Computed values

With MACE-MPA-0 (machine-learned potential), we obtain for MgCdZnS3 (P6_3mc, No. 186) a C44 of 15.82 GPa, an isotropic Poisson ratio (VRH) of 0.345, a vL (polycrystal) of 4.814 km s⁻¹, an isotropic aggregate VS of 2.339 km s⁻¹ and a Debye temperature ΘD from the average sound velocity of 274.3 K.